Simulation summary

Task: estimate the r2SCAN, for one domain at 0 K result for wurtzite LiBr.
Answer: size of the longitudinal piezoelectric coefficient d along c 16.3 pC/N